First-principles data

formula  symmetry  functional  bulk modulus B0 [GPa]
Cs2WO2S2  #15  PBEsol  13
NbGe2  I4/mmm  optB88-vdW  123
YSn2N3  #164  vdW-DF2  110
CsKPdBr4  #119  PBEsol  10
SrBaCu2As2  #164  r2SCAN  61
HgSnSe  #156  PBEsol  29
CdHg2Se2Te  Cmc21  Stillinger-Weber (force field)  49
Ti4Al3  #191  PET-MAD-S 1.6 (machine-learned potential)  108
Hf8Fe3Ni  P422  PBEsol  143
Ti2MoSn  #63  PBEsol  154
K3LaY2Te6  C2/m  PET-OMAD-S (machine-learned potential)  28
W3VC4  #25  PET-OMat-S (machine-learned potential)  351
HfPdGe  Pnma  PBEsol  175
InSbSe3  #11  rVV10  36
AlPSiS  #156  PET-OMat-S+D3(BJ) (machine-learned potential)  42
HgZn3S3Te  #160  Stillinger-Weber (force field)  96